Computed values

Task: estimate the DFT-r2SCAN result for RbZn₄SbP₂ (R3̄m).
Answer: formation energy from the elements -0.32 eV atom⁻¹

Q: What does DFT-r2SCAN give for KIO₃ (Pna2₁)?
A: The formation energy from the elements is -0.99 eV atom⁻¹.
When KIO3 (P1) is measured, the formation enthalpy is -508.2 kJ/mol (298 K).